ScYBa2S5 (Cmc2_1, orthorhombic) | r2SCAN+rVV10 and r2SCAN | elastic constant (C44) 31.2 GPa | elastic constant (C55) 28.4 GPa | elastic constant (C66) 33.5 GPa